MnCo₃ [C2/m] was studied in DFT (PBEsol) (remark: doubtful: it includes the strain energy of another functional's geometry), where its ΔH_f equals 0.10 eV per atom.